Simulation summary

We ran MACE-MPA-0 (machine-learned potential) on TiAlV2Pd12 intermetallic [#139] and found that its elastic modulus C44 is 109.4 GPa, its Hill-averaged Poisson ratio is 0.297, its polycrystalline longitudinal sound velocity is 5.326 km/s, its isotropic aggregate V_S is 2.862 km/s and its elastic-constant Debye temperature T_D is 385.8 K. When magnesium tin telluride (Mg2SnTe4) [#121] is calculated with WC (remark: doubtful: the differences between the cells may be largely numerical noise or rounding), the elastic modulus C44 is 16.00 GPa. When MnCo2Ni9 intermetallic [#123] is calculated with MEAM (force field), the elastic modulus C44 is 116.1 GPa, the Hill-averaged Poisson ratio is 0.303, the polycrystalline longitudinal sound velocity is 5.891 km/s, the isotropic aggregate V_S is 3.133 km/s and the elastic-constant Debye temperature T_D is 467.4 K. We ran PET-OMat-S (machine-learned potential) on nickel cadmium fluoride (NiCdF6) [#148] and found that its elastic modulus C44 is 29.71 GPa, its Hill-averaged Poisson ratio is 0.263, its polycrystalline longitudinal sound velocity is 3.285 km/s, its isotropic aggregate V_S is 1.862 km/s and its elastic-constant Debye temperature T_D is 260.7 K. When Co4RuSi5 [P4/m] is calculated with SevenNet-l3i5 (machine-learned potential) (remark: doubtful: it relaxed to a cell whose proportions differ from the given one's by over 8%), the elastic modulus C44 is 74.44 GPa, the Hill-averaged Poisson ratio is 0.420, the polycrystalline longitudinal sound velocity is 5.500 km/s, the isotropic aggregate V_S is 2.044 km/s and the elastic-constant Debye temperature T_D is 307.2 K. We ran Stillinger-Weber (force field) on Cd7HgSeTe7 [#160] and found that its elastic modulus C44 is 18.25 GPa, its Hill-averaged Poisson ratio is 0.301, its polycrystalline longitudinal sound velocity is 3.391 km/s, its isotropic aggregate V_S is 1.809 km/s and its elastic-constant Debye temperature T_D is 187.3 K. When Fe3Ni2 intermetallic [#164] is calculated with EAM (force field), the elastic modulus C44 is 5.90 GPa, the Hill-averaged Poisson ratio is 0.429, the polycrystalline longitudinal sound velocity is 4.351 km/s, the isotropic aggregate V_S is 1.536 km/s and the elastic-constant Debye temperature T_D is 218.7 K. When MnS (Fm-3m) is measured, the C44 is 52 GPa (NaCl structure), the ordered moment is 5 μB (α, for Mn, low temperature, neutron diffraction) and the Debye temperature is 420 K (NaCl structure, from elastic constants, from measured elastic constants). When manganous sulfide (MnS) [#225] is calculated with DFT (r2SCAN) (remark: not the ground state), the elastic modulus C44 is 46.13 GPa, the maximum site-projected spin moment is 4.458 μ_B, the Hill-averaged Poisson ratio is 0.260, the polycrystalline longitudinal sound velocity is 5.805 km/s, the isotropic aggregate V_S is 3.307 km/s and the elastic-constant Debye temperature T_D is 419.2 K. We ran Stillinger-Weber (force field) on Cd4ZnSeTe4 [R3m] and found that its elastic modulus C44 is 18.86 GPa, its Hill-averaged Poisson ratio is 0.300, its polycrystalline longitudinal sound velocity is 3.610 km/s, its isotropic aggregate V_S is 1.929 km/s and its elastic-constant Debye temperature T_D is 203.2 K. We ran DFT (LDA) on ordered Sn0.5Ge0.5Se [#123] and found that its elastic modulus C44 is 26.46 GPa, its Hill-averaged Poisson ratio is 0.225, its polycrystalline longitudinal sound velocity is 4.409 km/s, its isotropic aggregate V_S is 2.626 km/s and its elastic-constant Debye temperature T_D is 302.4 K. We ran PET-OMAD-S (machine-learned potential) on GaBN2 [#160] and found that its elastic modulus C44 is 139.2 GPa, its Hill-averaged Poisson ratio is 0.264, its Vickers hardness (empirical model) is 20.48 GPa, its polycrystalline longitudinal sound velocity is 8.966 km/s, its isotropic aggregate V_S is 5.079 km/s and its elastic-constant Debye temperature T_D is 821.7 K. We ran DFT (r2SCAN) on lanthanum palladium aluminum silicide (La2Pd4Al3Si) [#115] and found that its elastic modulus C44 is 35.59 GPa, its Hill-averaged Poisson ratio is 0.411, its polycrystalline longitudinal sound velocity is 4.405 km/s, its isotropic aggregate V_S is 1.710 km/s and its elastic-constant Debye temperature T_D is 214.9 K.